Simulation summary

Compound & Symmetry & System & Method & Result \\
\hline
Sc7InN8 & I4/mmm & - & PBEsol & shear modulus (Hill average) 152.0 GPa; Young's modulus (Hill average) 366.8 GPa; elastic constant C11 397.2 GPa; elastic constant C12 113.9 GPa; elastic constant C13 115.2 GPa; elastic constant C33 390.4 GPa \\
V$_2$Mo$_3$ & R$\bar{3}$m & - & PBEsol & bulk modulus 249 GPa \\
AlSe & C2/m & - & r²SCAN+D3(BJ) & calculated smallest direct gap 2.522 eV \\
Au$_3$VSe$_4$ & P$\bar{4}$3m & +1.5% equibiaxial strain in (110), other strain components zero & WC & calculated band gap 0.41 eV \\